DFT results

hybrid DFT (HSE06) predicts that a substitutional osmium impurity at the aluminum site in wurtzite aluminum nitride (charge 0, spin 1/2, about Cs symmetry, nucleus: Al with 4 N at 1.88 to 1.90 Å, 3.15 Å from the atom with the most spin, mean of 2 alike) has a ²⁷Al quadrupolar coupling constant of -1.83 MHz, an asymmetry of the EFG tensor of 0.36, a Voronoi spin population of the atom of 0.007 electrons, a PAW-sphere s spin population of the atom of 0.002 electrons, a p-orbital spin population in the atom's PAW sphere of 0.001 electrons and a d-projected spin magnetization within the atom's PAW sphere of 0.001 electrons.